Calculated properties

We ran r2SCAN+rVV10 shifted to the HSE06 gap on NaSr2AcTe4 (P2/m) and found that its refractive index n (λ → ∞) is 2.41, its ion-clamped dielectric constant is 5.82, its real refractive index (589 nm) is 2.63, its long-wavelength refractive-index anisotropy is 0.055, its birefringence Δn at 589 nm is 0.070 and its direct optical absorption onset E$_{onset}$ at 1 μm⁻¹ is 2.76 eV.
We ran r2SCAN+rVV10 on Br5 Pb1 Tl3 (P2$_{1}$2$_{1}$2$_{1}$, orthorhombic) and found that its calculated minimum direct band gap is 3.27 eV and its calculated electronic band gap E$_{g}$ with SOC included is 2.71 eV.
We ran r2SCAN meta-GGA on Ga1 V2 (Pnma, orthorhombic) and found that its V 3d PDOS at E$_{F}$ (states/eV/V atom) is 0.71, its Ga 4s PDOS at E$_{F}$ (states/eV/Ga atom) is 0.009 and its Ga 4p PDOS at E$_{F}$ (states/eV/Ga atom) is 0.097.
We ran r2SCAN+U on Ba4 Co6 F19 (C2, monoclinic) and found that its shortest Co–F distance is 2.01 angstrom and its shortest Ba–F distance is 2.65 angstrom.